Simulation summary

- BaMg5P4 [P-3m1]: DFT-r2SCAN directionally averaged hole effective mass (harmonic mean) 0.348 m0
- La4Te3SeS3 [C2]: DFT-r2SCAN density 5.056 g cm⁻³, average nearest-neighbor distance 2.885 Å, unit-cell parameter a 7.126 Å, b 14.67 Å, c-axis lattice parameter 7.142 Å, conventional unit-cell parameter β 101.5 °
- RuTi2Ta2 [I4/mmm]: DFT-r2SCAN average volume per atom 16.6 Å3/atom
- Nb3Rh [Fm-3m]: PET-OMAD-S (machine-learned potential) B0 192 GPa